HSE06 run on anatase titanium(IV) oxide, N_O, μ_tot(q = +6) = 1 μB, μ_tot(q = +5) = 0 μB, q = +6 in a metastable atomic configuration (remark: it has rearranged away from the named sites; one charge is never the lowest (negative U); an unsure charge correction) finished: generalized coordinate change ΔQ, charge states +6/+5 = 2.25 amu^½ Å, largest atom displacement on changing charge state, +6/+5 = 0.18 Å
DD-r²SCAN run on 2H-tungsten(IV) sulfide, Va_W, total magnetization (μB): 0 for q = 0, 1 for q = -1 finished: generalized coordinate change ΔQ, charge states 0/-1 = 1.54 amu^½ Å, largest atom displacement on changing charge state, 0/-1 = 0.06 Å
HSE06 run on wurtzite GaN (P63mc), Al on Ga's site next to Li on Ga's site, net spin 1 μB at charge -1 and 0 μB at charge -2 finished: generalized coordinate change ΔQ, charge states -1/-2 = 1.79 amu^½ Å, largest atom displacement on changing charge state, -1/-2 = 0.24 Å
HSE06 run on beta-gallia (C2/m, No. 12), Zn_Ga, on Ga bonded to 4 O at 1.84 Å on average, magnetization 1 μB per cell at charge 0 and 0 μB per cell at charge -1, not the lowest-energy form at charge -1 finished: generalized coordinate change ΔQ, charge states 0/-1 = 2.66 amu^½ Å, largest atom displacement on changing charge state, 0/-1 = 0.19 Å
r2SCAN run on monoclinic hafnium dioxide, nearest-neighbor Va_Hf–H_i pair, μ_tot(q = +1) = 0 μB, μ_tot(q = 0) = 1 μB, q = 0 in a metastable atomic configuration finished: generalized coordinate change ΔQ, charge states +1/0 = 5.16 amu^½ Å, largest atom displacement on changing charge state, +1/0 = 0.68 Å
HSE06 run on 2H-WSe2 (P63/mmc), vacancy of Se, net spin 0 μB at charge 0 and 1 μB at charge -1 finished: generalized coordinate change ΔQ, charge states 0/-1 = 2.26 amu^½ Å, largest atom displacement on changing charge state, 0/-1 = 0.09 Å
HISS run on wurtzite ZnO (P63mc), Si on Zn's site next to a vacancy of O, net spin 1 μB at charge +3 and 0 μB at charge +2 (remark: one charge is never the lowest (negative U); the pair isn't bound at some charges) finished: generalized coordinate change ΔQ, charge states +3/+2 = 4.88 amu^½ Å, largest atom displacement on changing charge state, +3/+2 = 0.33 Å
r2SCAN run on alpha-Al2O3 (R-3c), Nb on Al's site, net spin 1 μB at charge +1 and 2 μB at charge 0 finished: generalized coordinate change ΔQ, charge states +1/0 = 1.18 amu^½ Å, largest atom displacement on changing charge state, +1/0 = 0.10 Å
HSE06 run on O interstitial near the amorphous La2O3/amorphous SiO2 interface, host a-La2O3, depth from interface 1: 1.8 Å, bonded neighbors: 4 La at q = +2, 4 La at q = -2 (remark: one site in one model; includes a wider rearrangement of the stack; the defect moves or rebonds away from this site; not converged with the cell's size; this method missed its lab check; includes rebonding) finished: offset ΔQ of the potential energy minima in the configuration coordinate diagram, 0/-2 = 24.0 amu^½ Å
HSE06 run on cuprite dicopper oxide, Cl_O, μ_tot(q = 0) = 1 μB, μ_tot(q = -1) = 0 μB, q = -1 in a metastable atomic configuration (remark: it has rearranged away from the named sites; one charge is never the lowest (negative U)) finished: generalized coordinate change ΔQ, charge states 0/-1 = 3.84 amu^½ Å, largest atom displacement on changing charge state, 0/-1 = 0.37 Å
HSE06 run on H interstitial near the amorphous Al2O3/amorphous SiO2 interface, distance to interface 2 = 4.3 Å, in a-SiO2, CN(O) = 1 at q = +1, CN(Si) = 1 at q = -1 (remark: one site in one model; its depth differs with its charge; this method missed its lab check; includes rebonding) finished: offset ΔQ of the potential energy minima in the configuration coordinate diagram, +1/-1 = 8.3 amu^½ Å
HISS run on 4H-carborundum (P6_3mc, No. 186), nearest-neighbor Cl_C–F_i pair, hexagonal C site, spin moment 1 μB in charge state +1 and 0 μB in charge state 0 finished: generalized coordinate change ΔQ, charge states +1/0 = 0.98 amu^½ Å, largest atom displacement on changing charge state, +1/0 = 0.12 Å
HISS run on argutite (germanium oxide), Ir_Ge, total magnetization (μB): 2 for q = +1, 1 for q = 0 finished: generalized coordinate change ΔQ, charge states +1/0 = 0.88 amu^½ Å, largest atom displacement on changing charge state, +1/0 = 0.04 Å
DD-r²SCAN run on α-quartz silicon(IV) oxide, nearest-neighbor F_O–Hf_Si pair, μ_tot(q = 0) = 1 μB, μ_tot(q = -1) = 0 μB, q = 0 in a metastable atomic configuration (remark: one charge is never the lowest (negative U); it has rearranged away from the named sites) finished: generalized coordinate change ΔQ, charge states 0/-1 = 9.49 amu^½ Å, largest atom displacement on changing charge state, 0/-1 = 1.31 Å
HSE06 run on interstitial O near the interface of orthorhombic Hf0.5Zr0.5O2(100) on amorphous SiO2, 0.8 Å into the amorphous SiO2 from interface 2, bonded to 1 O + 1 Si at charge +2, bonded to 1 Hf + 2 Si at charge -2 (remark: one site in one model; not converged with the cell's size; this method missed its lab check; includes rebonding) finished: offset ΔQ of the potential energy minima in the configuration coordinate diagram, 0/-2 = 14.7 amu^½ Å
DD-r²SCAN run on GaSb (gallium(III) antimonide), Va_Ga, total magnetization (μB): 2 for q = -1, 1 for q = -2 (remark: the spin is unsure; depends on the cell's size) finished: generalized coordinate change ΔQ, charge states -1/-2 = 2.23 amu^½ Å, largest atom displacement on changing charge state, -1/-2 = 0.08 Å
DD-r²SCAN run on cubic diamond (carbon), N_i, total magnetization (μB): 1 for q = 0, 0 for q = -1 finished: generalized coordinate change ΔQ, charge states 0/-1 = 0.24 amu^½ Å, largest atom displacement on changing charge state, 0/-1 = 0.02 Å
HISS run on Si (elemental silicon), nearest-neighbor N_Si–O_i pair, total magnetization (μB): 0 for q = +1, 1 for q = 0 finished: generalized coordinate change ΔQ, charge states +1/0 = 5.07 amu^½ Å, largest atom displacement on changing charge state, +1/0 = 0.62 Å
HSE06 run on zinc-blende SiGe (F-43m), interstitial Cu, an ordered alloy, net spin 0 μB at charge +1 and 1 μB at charge 0 finished: generalized coordinate change ΔQ, charge states +1/0 = 0.38 amu^½ Å, largest atom displacement on changing charge state, +1/0 = 0.02 Å
HSE06 run on magnesium substituting for aluminum near the interface of amorphous Al2O3 on amorphous InGa3Zn2O8, layer: amorphous InGa3Zn2O8, distance from interface 1: 0.0 Å, bonded atoms: 5 O (remark: one site in one model; a metastable level; involves a charge at which the stack's own anions bond to each other; this method missed its lab check; includes rebonding) finished: offset ΔQ of the potential energy minima in the configuration coordinate diagram, +1/0 = 10.3 amu^½ Å
r2SCAN run on baddeleyite (zirconium oxide), Tc_Zr, total magnetization (μB): 2 for q = +1, 3 for q = 0 finished: generalized coordinate change ΔQ, charge states +1/0 = 3.33 amu^½ Å, largest atom displacement on changing charge state, +1/0 = 0.37 Å
r2SCAN run on cubic yttrium(III) oxide (Ia-3, No. 206), F_O, μ_tot(q = 0) = 1 μB, μ_tot(q = -1) = 0 μB, q = 0 in a metastable atomic configuration (remark: it has rearranged away from the named sites) finished: generalized coordinate change ΔQ, charge states 0/-1 = 1.88 amu^½ Å, largest atom displacement on changing charge state, 0/-1 = 0.15 Å
HSE06 run on interstitial H near the interface of HfO2 on In-terminated InP(001), 4.5 Å into the InP from interface 2, the lower cation-terminated (001) face of InP against HfO2, bonded to 1 H at charge +1, bonded to 1 In at charge -1 (remark: one site in one model; one charge is only metastable; the defect moves or rebonds away from this site; its depth differs with its charge; this method missed its lab check; includes rebonding) finished: offset ΔQ of the potential energy minima in the configuration coordinate diagram, +1/-1 = 15.1 amu^½ Å
HSE06 run on GaAs (gallium monoarsenide), Sn_As, total magnetization (μB): 1 for q = 0, 0 for q = -1 finished: generalized coordinate change ΔQ, charge states 0/-1 = 1.86 amu^½ Å, largest atom displacement on changing charge state, 0/-1 = 0.09 Å
HSE06 run on a Ge dangling bond (backed by two Ge and one O) near the interface of SiO2 on Ge(001), 0.6 Å into the Ge from interface 1 (remark: one site in one model; a metastable level; this method failed its lab check on Si and SiC; includes rebonding) finished: offset ΔQ of the potential energy minima in the configuration coordinate diagram, +1/0 = 9.0 amu^½ Å
DD-r²SCAN run on bixbyite indium sesquioxide, nearest-neighbor Sn_In–Va_In pair, 6-fold O-coordinated In site (mean distance 2.18 Å) and 6-fold O-coordinated In site (mean distance 2.19 Å), total magnetic moment 2 μB for q = +2 and 1 μB for q = +1 finished: generalized coordinate change ΔQ, charge states +2/+1 = 2.99 amu^½ Å, largest atom displacement on changing charge state, +2/+1 = 0.17 Å
HSE06 run on V_Si near the interface of HfO2/SiO2 on Si(110), 0.6 Å into the Si from interface 4, the lower (110) face of Si against SiO2, at a site bonded to 1 O + 3 Si (remark: one site in one model; one charge is only metastable; the defect moves or rebonds away from this site; includes a wider rearrangement of the stack; not converged with the cell's size; this method missed its lab check; includes rebonding) finished: offset ΔQ of the potential energy minima in the configuration coordinate diagram, 0/-2 = 24.5 amu^½ Å
r2SCAN run on ordered Hf0.5Zr0.5O2 (Pc, No. 7), nearest-neighbor Va_O–Va_O pair, Hf2Zr1-coordinated O site (⟨d⟩ 2.11 Å) and Hf2Zr2-coordinated O site (⟨d⟩ 2.19 Å), net magnetization 0 μB at charge -2, 1 μB at charge -3 (remark: one charge is never the lowest (negative U); one charge would lose its carrier to a band) finished: generalized coordinate change ΔQ, charge states -2/-3 = 2.44 amu^½ Å, largest atom displacement on changing charge state, -2/-3 = 0.14 Å
HISS run on AlN (aluminium nitride), Hf_Al, total magnetization (μB): 1 for q = 0, 2 for q = -1 (remark: the spin is unsure) finished: generalized coordinate change ΔQ, charge states 0/-1 = 2.38 amu^½ Å, largest atom displacement on changing charge state, 0/-1 = 0.15 Å
HSE06 run on an O vacancy near the interface of SiO2 on relaxed Si0.25Ge0.75(001), 1.5 Å into the amorphous SiO2 from interface 1, at a site bonded to 2 Si (remark: one site in one model; one charge is only metastable; not converged with the cell's size; this method missed its lab check; includes rebonding) finished: offset ΔQ of the potential energy minima in the configuration coordinate diagram, +2/0 = 10.4 amu^½ Å
HSE06 run on O interstitial near the amorphous HfO2/amorphous Al2O3 interface, z = 0.9 Å into a-Al2O3 (z = 0 at interface 2), nearest bonded atoms 2 O at q = +2, 2 Al and 2 Hf at q = -2 (remark: one site in one model; the glass itself may hold the carrier; the defect moves or rebonds away from this site; not converged with the cell's size; its depth differs with its charge; this method missed its lab check; includes rebonding) finished: offset ΔQ of the potential energy minima in the configuration coordinate diagram, +2/0 = 31.2 amu^½ Å
r2SCAN run on InP (indium monophosphide), Cu_In, total magnetization (μB): 1 for q = -1, 0 for q = -2 finished: generalized coordinate change ΔQ, charge states -1/-2 = 1.84 amu^½ Å, largest atom displacement on changing charge state, -1/-2 = 0.06 Å